DFT results

| crystal | symmetry | system | method | remark | result |
|---|---|---|---|---|---|
| bixbyite In2O3 | Ia-3 | Ti on In's site next to interstitial O, charge -1, on the In site with 6 O at 2.13 to 2.23 Å | DFT (r2SCAN) | such values missed their lab check | initial-state O 1s BE shift vs. pristine bulk (one atom, 0.9 Å from defect center) -1.10 eV; initial-state O 1s BE shift vs. pristine bulk (one atom, 2.0 Å from defect center) -0.93 eV; oxygen 1s initial-state core-level shift (CLS) in binding energy with respect to the pristine crystal, for the one atom with the lower value among 2 inequivalent types 2.1 Å from the center of the defect -0.82 eV; O 1s BE shift vs. defect-free bulk in the initial-state approximation (single atom 2.1 Å from the defect centre, higher-valued of 2 environments at this distance) -0.35 eV; initial-state O 1s BE shift vs. pristine bulk (one atom, 2.5 Å from defect center) -0.41 eV; initial-state O 1s BE shift vs. pristine bulk (one atom, 3.0 Å from defect center) -0.48 eV |
| amorphous indium gallium oxide with an atomic In:Ga ratio of 2:1 | - | H atom (neighbours Ga at 1.75 Å (which has 5 O), Ga at 1.79 Å (3 O); nearest O at 2.43 and 2.50 Å) at an O vacancy holding one H (charge -1; as H on metal; the missing O was bonded to 2 In and 1 Ga; nearest metals Ga at 1.5 Å, In at 2.0 Å, In at 2.6 Å, In at 3.2 Å and Ga at 3.2 Å) | HSE06 on r2SCAN geometries | such values missed their lab check, which had only other elements; a learned potential made the glass; it may ionize in a larger cell; metals trap two of the electrons, and in HSE06 such forms are almost never as stable as charge +1 | ²H QCC (C_Q) 0.068 MHz; EFG asymmetry parameter η 0.18 |
| gallium monophosphide | F$\bar{4}$3m | substitutional Si on the Ga site at the Ga core of the undissociated 60° dislocation, Burgers vector 1/2⟨110⟩, line along ⟨110⟩, glide plane (111), core structure: glide set, with a 5/7 ring and a single period, one defect per 15.4 Å of line | DFT (r2SCAN) | not checked against measurements; includes the potential of a charged line, which depends on the cell | (+1/-1) transition level above the bulk valence band maximum for the defect at the dislocation core 0.69 eV |
| monoclinic hafnium(IV) oxide | P2$_1$/c | $\mathrm{Sn_{Hf}}$–$\mathrm{Ti_{Hf}}$, charge +1, spin 1/2, about C1 symmetry, nucleus: O with 3 Hf at 2.03 to 2.15 Å, 2.72 Å from the atom with the most spin | hybrid DFT (HSE06) | - | spin-up minus spin-down p occupation in the atom's PAW sphere 0.035 electrons |
| Sc at the Σ5 (310)[001] symmetric tilt grain boundary in bcc Mo | - | substituting for Mo, 1.27 solute atoms per nm² | LAK + Landauer transport | the same calculation in r2SCAN missed its lab check on pure metals' clean boundaries; may not be converged | solute-induced increase in specific grain boundary resistance 0.139 fΩ m²; specific resistance 0.842 fΩ m²; mean reflection coefficient for electrons 49.9 %; Landauer conductance per unit area 0.5926 ×10¹⁵ S/m² |
| hydroxylated anatase TiO2(001), with 4.7 terminal OH per nm² | - | C atom (bonded to 2 H, O and C) of intact adsorbed BuOH, coverage 0.78 per nm² | HSE06 ΔSCF on r2SCAN+rVV10 geometries | not checked against measurements; the real surface's full reconstruction is left out | core-level C 1s binding-energy shift (relative to C bonded to 2 H, O and C in gaseous BuOH) 0.07 eV |
| amorphous gallium zinc oxide with an atomic Ga:Zn ratio of 1:2 | - | 11 O atoms (those within 4 Å of the defect) at an O vacancy holding one H (charge +1; as H on metal; the missing O was bonded to 4 Zn; nearest metals Zn at 1.7 Å, Zn at 1.9 Å, Zn at 2.1 Å, Zn at 2.4 Å and Zn at 3.4 Å) | DFT (r2SCAN) | not checked against measurements; a learned potential made the glass; without the cell's charged background, about 0.2 eV higher per unit of positive charge | average initial-state O 1s core-level binding energy shift relative to the same atoms in the defect-free structure 0.11 eV |
| Al$_2$SbAs | P$\bar{4}$m2 | $\mathrm{B_{Sb}}$ defect, alloy with an ordered atomic arrangement | hybrid DFT (HSE06) | not converged with the cell's size; may be too deep | photoluminescence linewidth at 300 K for recombination of a conduction-band electron with the defect in charge state -1 0.34 eV |
| Ga dangling bond (backed by three N) with added NH2 near the interface of Al2O3 on Al0.25Ga0.75N(0001) | - | Al$_2$O$_3$/Al$_{0.25}$Ga$_{0.75}$N interface 1, gallium-polar (0001) orientation of the Al$_{0.25}$Ga$_{0.75}$N, 0.8 Å into the Al$_{0.25}$Ga$_{0.75}$N | hybrid DFT (HSE06) | one site in one model; the glass itself may hold the carrier; a lower structure may be missing; the passivant also bonds to other atoms; its depth differs with its charge; this method missed its lab check | E$_t$ − E$_v$ (+2/0), Al$_{0.25}$Ga$_{0.75}$N 0.71 eV |
| free-standing (10$\bar{1}$0) film of hexagonal La$_2$O$_3$, space group P-3m1, 4 cation layers thick | - | planes indexed in a 3.9 × 3.9 × 6.1 Å lattice, (2×1) surface mesh, loading of 2 H$_2$O/48 Å² on each face | r2SCAN+rVV10 | not checked against measurements; sensitive to the arrangement of H | mean Bader charge of the cations in cation layer 1 from the higher-vacuum-level face 2.13 e; mean Bader charge of the cations in cation layer 2 from the higher-vacuum-level face 2.08 e; mean Bader charge of the cations in cation layer 3 from the higher-vacuum-level face 2.08 e; mean Bader charge of the cations in cation layer 4 from the higher-vacuum-level face 2.13 e |
| an antiparallel bilayer of GaSe-type AlS on GaS in AbbA AccA stacking | - | sites lettered from the bottom, anions in capitals, strained to a common lattice | HSE06-D3(BJ) on r2SCAN+rVV10 geometries | not checked against measurements; sensitive to the layer spacing, which this method didn't relax | energy difference from the AbbA BaaB stacking 82.10 meV per unit cell |
| rutile SnO2 | P42/mnm | Al on Sn's site, neutral, 1 unpaired electron | DFT-PBEsol | sensitive to a small gap between the defect's levels | Al–O stretching force constant for the 6 nearest O neighbors 2.9 eV/Å² |
| surface reaction HCOOH_ads → HCOO_ads + H_ads on Ru(0001) with 5.9 × 10¹⁴ cm⁻² of preadsorbed Cl | - | periodic surface cell of 1.02 square nanometres | harmonic transition-state theory on rev-vdW-DF2 | this method missed its lab check on clean surfaces' barriers; any barrier to entering the layer is left out | log10 of the reactive sticking coefficient at 300 °C, neglecting site blocking by the layer 0.0 |
| Si$_2$N$_2$O on (001) silicon | - | Si atom (bonded to 4 N at 1.70 to 1.84 Å; 1.9 Å from the defect's centre; 3.6 Å into the amorphous Si2N2O from the other interface) at an N vacancy (charge +1; 4.6 Å into the amorphous Si2N2O from the interface) in a stack | hybrid DFT (HSE06) | one small model of the interface | Si IAO charge (ground state) 1.48 e |
| Ti(CH$_3$)Cl$_3$* + Al* → Ti(CH$_3$)Cl$_2$* + AlCl* on Al-terminated Al$_3$Ti(110) | - | - | RPBE//rev-vdW-DF2 | - | E$_{TS}$ − E$_{IS}$, with the reactants adsorbed separately as the initial state 0.79 eV |
| nitrided SiO$_2$/4H-SiC (polar faces) | - | Si atom (bonded to 1 H at 1.51 Å, 3 O at 1.66 to 1.76 Å and 1 N at 1.92 Å; bonded to the added H; 2.0 Å into the amorphous SiO2 from the interface at the Si face (0001) of 4H-SiC) at interstitial H (charge -1; 3.1 Å into the amorphous SiO2 from the interface at the Si face (0001) of 4H-SiC) in a stack | HSE06 ΔSCF | atoms' shifts narrowly missed their lab check; one small model of the interface; the frozen core made Si's shifts 12% too large in test molecules; includes this model's interface dipole | Si 2p binding energy shift with respect to the average in the interior of defect-free 4H-SiC 0.41 eV |
| hafnium metal | P6$_3$/mmc | migration of the iron interstitial | RPBE on r2SCAN geometries | the same calculation in r2SCAN missed its lab check | maximum saddle-point energy along the path, referenced to the guest atom on a substitutional site 0.80 eV |
| hafnium zirconate | Pc | $\mathrm{La_{Hf}}$–$\mathrm{La_{Zr}}$, polar orthorhombic phase, Hf and Zr in alternate (001) planes, charge -1, spin 1/2, about C1 symmetry, nucleus: Hf with 7 O at 2.11 to 2.15 Å, 2.14 Å from the atom with the most spin | r2SCAN on HSE06 geometries | this charge is never the stable one; the defect's images may have set the spin's place; the isotropic part lacks core polarization | ¹⁷⁷Hf Fermi contact hyperfine interaction -16.1 MHz; ¹⁷⁷Hf anisotropic hyperfine parameter b (A∥ = a + 2b) -0.45 MHz |
| bare θ-TaN(0001), ending in Ta | - | C atom (in C5HF6O2; bonded to O and 2 C, and to Ta of the surface; one of 2 alike) of reacted hexafluoroacetylacetone (enol) (split into C5HF6O2 (on Ta) and H (on Ta)), θ = 1.12 nm⁻² | r2SCAN ΔSCF on r2SCAN+rVV10 geometries | not checked against measurements; the surface is metastable, as it has a lower form; other products may be lower | core-level C 1s binding-energy shift (relative to C bonded to O and 2 C in gaseous Hhfac, a mean over 2 such atoms, after adding the adsorbate-free surface's work function) -4.06 eV; initial-state part of the C 1s shift (relative to C bonded to O and 2 C in gaseous Hhfac, a mean over 2 such atoms, after adding the adsorbate-free surface's work function) -0.91 eV; final-state (screening) part of the C 1s shift (relative to C bonded to O and 2 C in gaseous Hhfac, a mean over 2 such atoms, after adding the adsorbate-free surface's work function) -3.15 eV |
| pristine Cu$_2$O (111) facet | - | reacted Si2H6 (split into SiH3 (on Cu and O) and SiH3 (on Cu)), θ = 0.81 nm⁻² | r2SCAN on r2SCAN+rVV10 geometries | another termination may be more stable; the surface is metastable, as it has a lower form; includes a rearrangement of the slab; other products may be lower | adsorbate-induced VL shift vs. the surface before adsorption -0.48 eV |
| amorphous In-Zn oxide (In:Zn = 1:3) | - | Zn atom (neighbours O at 1.94, 1.98 and 1.99 Å; H at 1.64 Å; nearest metal Zn at 2.80 Å; 1.64 Å from the defect) at an O vacancy holding one H (charge -1; as H on metal; the missing O was bonded to 1 In and 3 Zn; nearest metals Zn at 1.9 Å, Zn at 2.0 Å, Zn at 2.1 Å, In at 2.2 Å and Zn at 3.1 Å) | DFT (r2SCAN) | not checked against measurements; a learned potential made the glass; it may ionize in a larger cell; metals trap two of the electrons, and in HSE06 such forms are almost never as stable as charge +1; without the cell's charged background, about 0.2 eV higher per unit of positive charge; with the core hole its sign may differ | initial-state Zn 1s binding energy relative to the average for zinc in the defect-free film 0.34 eV; initial-state zinc 1s core-electron binding energy minus that of the same atom without the defect 0.48 eV |
| bare tetragonal SrTiO3(001), TiO2-ended | - | ordered monolayer of the carboxylic acid C19H38O2 (R-COOH → RCOO* + H*, R = octadecyl, H* on a surface anion) | BEEF-vdW on rev-vdW-DF2 geometries | this kind of calculation missed its lab check | surface coverage giving the lowest energy per molecule, out of 3.3 and 4.95 3.30 molecules/nm² |
| sapphire (aluminum(III) oxide) | - | $\mathrm{Hf_{Al}}$–$\mathrm{Vac_{O}}$, charge -1, spin 1, about C1 symmetry, nucleus: O with 4 Al at 1.82 to 2.07 Å, 3.05 Å from the atom with the most spin | r2SCAN on HSE06 geometries | the ground state is unsure | ¹⁷O NQCC 2.48 MHz; N↑ − N↓ in the atom's Voronoi cell 0.069 electrons |
| Al,Nb-codoped polar orthorhombic HfO$_2$ (Pca2₁) with 6.25% Al and 6.25% Nb on the cation sites | - | -2% biaxial strain relative to the polar phase's (001) plane, lowest-energy orientation for this phase, one Hf$_{28}$Al$_2$Nb$_2$O$_{64}$ SQS cell | HSE06 on r2SCAN+rVV10 geometries | not checked against measurements | film energy relative to the polar orthorhombic phase (Pca2_1) film -25.3 meV per formula unit |